Computed values

r2SCAN meta-GGA predicts that Ba3Ca4Sb4Sr (Amm2) has an average nearest-neighbor distance around Ba (CN = 13) of 3.995 angstrom.